First-principles data

## gas-phase protolysis MoH2Cp2 + HBr → MoHCp2Br + H2
ωB97X-D3(BJ) results
reaction entropy change ΔS at 298 K and a pressure of 1 bar: -24.3 J/(mol K)
vibrational zero-point term in Δ_rH: -5.0 kJ/mol